r²SCAN+U gives rhombohedral NiCoO2 (space group R-3m) an overpotential of oxygen evolution of 0.59 V, a free energy of the step from OH to O of 1.82 eV and a free energy of adsorbed OH of 1.43 eV.
r²SCAN+U predicts that monoclinic VP2O7 (space group P2_1) has an overpotential of oxygen evolution of 1.00 V, a free energy of the step from OH to O of 1.11 eV, a free energy of adsorbed OH of 0.65 eV and a distance from 1.6 eV of the free energy of the step from OH to O of 0.49 eV.
r²SCAN+U gives orthorhombic chromium uranate (space group Pbcn) an overpotential of oxygen evolution of 1.23 V, a free energy of the step from OH to O of 0.80 eV, a free energy of adsorbed OH of 0.57 eV and a distance from 1.6 eV of the free energy of the step from OH to O of 0.80 eV.
r²SCAN+U gives murdochite-type Ni6MnO8 (space group Fm-3m) an overpotential of oxygen evolution of 0.79 V, a free energy of the step from OH to O of 2.02 eV and a free energy of adsorbed OH of 2.00 eV.
r²SCAN+U gives Mn4Nb2O9 (space group P-3c1) an overpotential of oxygen evolution of 0.51 V, a free energy of the step from OH to O of 1.74 eV and a free energy of adsorbed OH of 0.83 eV.
r2SCAN meta-GGA gives trigonal Ba6CdNi2W3O18 (space group P-3m1) an overpotential of oxygen evolution of 0.57 V, a free energy of the step from OH to O of 1.80 eV, a free energy of adsorbed OH of 0.66 eV and a distance from 1.6 eV of the free energy of the step from OH to O of 0.20 eV.
r²SCAN+U predicts that triclinic KMnW2O8 (space group P-1) has an overpotential of oxygen evolution of 0.96 V, a free energy of the step from OH to O of 2.19 eV and a free energy of adsorbed OH of 1.55 eV.
r²SCAN+U gives inverse trirutile Cr2WO6 (face: (1 0 0)) an overpotential of oxygen evolution of 0.81 V, a free energy of the step from OH to O of 1.27 eV and a free energy of adsorbed OH of 0.29 eV.
r²SCAN+U predicts that rhombohedral MnSn(BO3)2 (space group R-3) (face: (1 0 4)) has an overpotential of oxygen evolution of 1.11 V, a free energy of the step from OH to O of 2.34 eV and a free energy of adsorbed OH of 1.23 eV.
r²SCAN+U gives rhombohedral NiCoSn2O6 (space group R-3) an overpotential of oxygen evolution of 1.09 V, a free energy of the step from OH to O of 2.32 eV and a free energy of adsorbed OH of 1.11 eV.
r²SCAN+U predicts that rhombohedral Zn2Fe3RhO8 (space group R-3m) has an overpotential of oxygen evolution of 0.36 V, a free energy of the step from OH to O of 1.59 eV and a free energy of adsorbed OH of 1.24 eV.
r²SCAN+U gives orthorhombic bixbyite manganese(III) oxide an overpotential of oxygen evolution of 0.76 V, a free energy of the step from OH to O of 1.99 eV, a free energy of adsorbed OH of 0.38 eV and a distance from 1.6 eV of the free energy of the step from OH to O of 0.39 eV.
r2SCAN meta-GGA predicts that triclinic MnTi3O7 (space group P-1) has an overpotential of oxygen evolution of 1.08 V, a free energy of the step from OH to O of 1.02 eV, a free energy of adsorbed OH of -0.50 eV and a distance from 1.6 eV of the free energy of the step from OH to O of 0.58 eV.
r²SCAN+U with 0 eV on Fe predicts that orthorhombic Fe3(BO3)2 (space group Pnnm) (face: (0 0 1), u: Fe 0) has an overpotential of oxygen evolution of 0.50 V, a free energy of the step from OH to O of 1.73 eV and a free energy of adsorbed OH of -0.12 eV.
r²SCAN+U gives monoclinic Cm2MoO6 (space group P2/c) an overpotential of oxygen evolution of 0.80 V, a free energy of the step from OH to O of 2.03 eV, a free energy of adsorbed OH of 1.81 eV and a distance from 1.6 eV of the free energy of the step from OH to O of 0.43 eV.
r²SCAN+U predicts that monoclinic La2CoHfO6 (space group P2_1/c) has an overpotential of oxygen evolution of 0.37 V, a free energy of the step from OH to O of 1.52 eV, a free energy of adsorbed OH of 0.21 eV and a distance from 1.6 eV of the free energy of the step from OH to O of 0.08 eV.
r²SCAN+U with 0 eV on V gives monoclinic rhodium vanadate (space group P2_1) (u: V 0) an overpotential of oxygen evolution of 0.31 V, a free energy of the step from OH to O of 1.54 eV and a free energy of adsorbed OH of 0.60 eV.
r²SCAN+U with 2.7 eV on Mn gives rhombohedral NiMn2TiO6 (space group R-3) (u: Mn 2.7) an overpotential of oxygen evolution of 0.76 V, a free energy of the step from OH to O of 1.99 eV and a free energy of adsorbed OH of 1.11 eV.
r²SCAN+U gives orthorhombic FeGaCrO4 (space group Imma) an overpotential of oxygen evolution of 0.71 V, a free energy of the step from OH to O of 1.49 eV and a free energy of adsorbed OH of 0.28 eV.
r2SCAN meta-GGA predicts that angelellite (Fe4O3(AsO4)2) (space group P-1) has an overpotential of oxygen evolution of 0.66 V, a free energy of the step from OH to O of 1.89 eV, a free energy of adsorbed OH of 1.84 eV and a distance from 1.6 eV of the free energy of the step from OH to O of 0.29 eV.
r²SCAN+U predicts that monoclinic cobalt pyrovanadate (space group P2_1/c) (face: (0 1 0)) has an overpotential of oxygen evolution of 0.75 V, a free energy of the step from OH to O of 1.98 eV and a free energy of adsorbed OH of 1.86 eV.
r2SCAN meta-GGA gives huebnerite manganese tungstate an overpotential of oxygen evolution of 0.59 V, a free energy of the step from OH to O of 1.82 eV, a free energy of adsorbed OH of 0.78 eV and a distance from 1.6 eV of the free energy of the step from OH to O of 0.22 eV.
r²SCAN+U predicts that orthorhombic NbW2O8 (space group P2_12_12_1) has an overpotential of oxygen evolution of 2.27 V, a free energy of the step from OH to O of 0.22 eV, a free energy of adsorbed OH of -0.59 eV and a distance from 1.6 eV of the free energy of the step from OH to O of 1.38 eV.
r²SCAN+U with 2.7 eV on Mn gives ilmenite-type manganese metagermanate (space group R-3) (u: Mn 2.7) an overpotential of oxygen evolution of 0.78 V, a free energy of the step from OH to O of 2.01 eV and a free energy of adsorbed OH of 1.07 eV.